First-principles data

DFT-r2SCAN predicts that LaMnO4(OH)2 in F222 has a magnetic moment of 0.00 μB per atom.
DFT-PBE gives MnRh2N in I4/mmm a magnetic moment of 0.55 μB per atom.
r²SCAN+D3 predicts that Na7Bi3O10 in P-1 has a magnetic moment of 0.00 μB per atom.
DFT-r2SCAN predicts that KPt2Zn2 in P-3m1 has a magnetic moment of 0.00 μB per atom.
DFT-r2SCAN gives Ba2Mn2Sn3Sb2 in P4mm a magnetic moment of 0.00 μB per atom.
r²SCAN+rVV10 gives Mn4Sb2Te in I-4m2 a magnetic moment of 0.00 μB per atom.
DFT-r2SCAN predicts that VF3 (vanadium(III) fluoride) in P6/mmm has a magnetic moment of 0.50 μB per atom.
DFT-r2SCAN gives NaHS in R3m a magnetic moment of 0.00 μB per atom.
DFT-r2SCAN predicts that Mg2SbN3 in Cm has a magnetic moment of 0.00 μB per atom.
DFT-PBE gives Fe5Si3 in P63/mcm a magnetic moment of 0.95 μB per atom. In the lab, Fe5Si3 (P63/mcm) shows a saturation moment per atom of 0.606 μB (D8_8 (Mn5Si3 type), 0 K).
DFT-r2SCAN gives Ba2Pd3O4Br2 in I4/mmm (remark: the magnetic order is undecided) a magnetic moment of 0.03 μB per atom.
DFT-PBEsol predicts that Li2MgSiO4 in I-4 has a magnetic moment of 0.00 μB per atom.
r²SCAN+U predicts that Ni9O8(O2) in P-3m1 has a magnetic moment of 0.00 μB per atom.
DFT-r2SCAN gives Cs2Al4O7 in C2/m a magnetic moment of 0.00 μB per atom.
DFT-HSE06 predicts that PbHgF3 in P-3m1 has a magnetic moment of 0.00 μB per atom.
r²SCAN+D4 gives Zn2GaSbN4 in Pmn21 a magnetic moment of 0.00 μB per atom.
DFT-r2SCAN predicts that TmCu3Ag2 in R3m (remark: 4f moments left out) has a magnetic moment of 0.00 μB per atom.
r²SCAN+U gives NaLaNiWO6 in P21/m (remark: the magnetic order is undecided) a magnetic moment of 0.00 μB per atom.
DFT-r2SCAN gives La2IrAuBi2 in P-4m2 a magnetic moment of 0.00 μB per atom.
DFT-r2SCAN gives Ba3CuMn2O9 in P63/mmc a magnetic moment of 0.00 μB per atom.
DFT-r2SCAN predicts that RbInGa2 in C2 has a magnetic moment of 0.00 μB per atom.
r²SCAN+U gives GdTiAsO6 in P312 (remark: the magnetic order is undecided) a magnetic moment of 0.78 μB per atom.
r²SCAN+U gives TlMoF6 in C2/m (remark: the magnetic order is undecided) a magnetic moment of 0.12 μB per atom.
HSEsol gives LiBiSe2 in Fd-3m a magnetic moment of 0.00 μB per atom.